First-principles data

r2SCAN ΔSCF on r2SCAN+rVV10 geometries gives an O atom (in O3; bonded to 2 O) of reacted O3 (turned into CH3O3 (with CH3 from the slab, on Si)) on (101) surface of α-cristobalite SiO2 bearing 2.4 trimethylsiloxy and 2.4 OH groups per square nanometer (adsorbed at a surface density of 0.61 × 10¹⁴ per cm²) (remark: its lab check passed, but had no case like this; one of several forms of this termination; other products may be lower) an initial-state part of the O 1s shift (relative to the substrate's own line) of 3.07 eV.
r2SCAN ΔSCF on r2SCAN+rVV10 geometries gives an O atom (bonded to O and 2 Hf of the surface) of adsorbed atomic O on amorphous HfO2 with 6.7 OH per nm² (coverage 0.84 per nm²) (remark: not checked against measurements; one small patch, and a learned potential made the glass; a bond of the surface opens) an initial-state part of the O 1s shift (relative to O bonded to 2 H in gaseous H2O) of 0.57 eV.
PBEsol ΔSCF on HSE06 geometries gives an O atom (bonded to 2 Si at 1.62 to 1.64 Å with an angle of 132°; 5.3 Å from the defect's centre; 1.6 Å into the amorphous SiO2 from the interface) at a regular Si-Si bond with added F (charge 0; spin moment 1 μB; 0.5 Å into the Si from the interface) in a stack of SiO2 on Si(001) (model 3) (remark: atoms' shifts narrowly missed their lab check; one small model of the interface; the passivant doesn't stay bonded at the defect; the named bond stays whole, and another breaks) an initial-state part of the O 1s shift (relative to the same atom without the defect) of -0.13 eV and a final-state (screening) part of the O 1s shift (relative to the same atom without the defect) of 0.05 eV.
r2SCAN ΔSCF on r2SCAN+rVV10 geometries predicts that a surface O atom (bonded to 3 La; 2.8 Å below the surface's top heavy atom; one of 2 alike) of fluorinated hexagonal La2O3(0001), with 15.0 F per nm² (remark: its lab check passed, but had no case like this; one of several forms of this termination; the surface is metastable, as it has a lower form; the substrate's O line converged slowly) has an initial-state part of the O 1s shift (relative to the substrate's own line) of -0.46 eV.
PBEsol ΔSCF on HSE06 geometries gives an O atom (bonded to 3 Hf at 2.02 to 2.40 Å; 3.8 Å from the defect's centre; 4.3 Å into the amorphous HfO2 from the interface) at a regular Hf atom (as a self-trapping site) (charge -1; spin moment 1 μB; 2.0 Å into the amorphous HfO2 from the interface) in a stack of a-HfO2 on a-SiO2 (remark: atoms' shifts narrowly missed their lab check; one small model of the interface; includes a wider rearrangement of the stack) an initial-state part of the O 1s shift (relative to the mean line inside the amorphous HfO2 without the defect) of -0.50 eV and a final-state (screening) part of the O 1s shift (relative to the mean line inside the amorphous HfO2 without the defect) of -0.19 eV.
r2SCAN ΔSCF on r2SCAN+rVV10 geometries gives an O atom (in C6H18N3O3Zr; bonded to H and O; accepting an H bond from O, donating an H bond to O) of the adsorbed product of the step O-Zr(NMe2)3* + O3 → O-Zr(NMe2)2(NMeCH2-OOOH)* (earlier: Zr(NMe2)4 binds at O-H and loses NMe2 as HNMe2) on hydroxylated monoclinic ZrO2 (-111) facet with 4.5 μ-OH groups per nm² (adsorbed at a surface density of 0.75 × 10¹⁴ per cm²) (remark: its lab check passed, but had no case like this; the product may have lower forms) an initial-state part of the O 1s shift (relative to the substrate's own line) of 3.15 eV.
r2SCAN ΔSCF on r2SCAN+rVV10 geometries predicts that an O atom (bonded to C) of intact adsorbed CO on clean (100) surface of silicon with p(2×2) ordering of buckled dimers (adsorbed at a surface density of 0.85 × 10¹⁴ per cm²) (remark: not checked against measurements) has an initial-state part of the O 1s shift (relative to O bonded to C in gaseous CO) of 0.99 eV.